Calculated properties

Task: estimate the DFT (r2SCAN) result for Rh4P4SeS3 (R3) (remark: doubtful).
Answer: electron band mass 1.25 m₀

Task: estimate the r2SCAN+D3(BJ) result for BaSrIn4P4 (P2/m).
Answer: electron band mass 0.09 m₀

Task: estimate the vdW-DF-cx result for La4Se3S5 (P1) (remark: doubtful: the gap is so narrow that the bands may be inverted).
Answer: electron band mass 0.42 m₀

Q: What does hybrid DFT (HSE06) give for CaSn2Te3 (P-3m1)?
A: The electron band mass is 0.18 m₀.

Q: What does hybrid DFT (HSE06) give for MgBePbGeP4 (I-4)?
A: The electron band mass is 0.35 m₀.

Q: What does r2SCAN+D3(BJ) give for SnWMoS6 (Cm) (remark: doubtful)?
A: The electron band mass is 1.04 m₀.

Task: estimate the HISS result for Sb6SeTe8 (C2/m).
Answer: electron band mass 0.11 m₀

Q: What does PBEsol+D3(BJ) give for In7GaSe5S3 (Pm)?
A: The electron band mass is 0.11 m₀.